Calculated properties

Bi2SbAs5Te6 (space group #6)
functional: revTPSS
remark: doubtful: it includes the strain energy of another functional's geometry
energy of mixing from Bi3As5Te6 and Sb3As5Te6 in the Pm structure: -1.738 meV/atom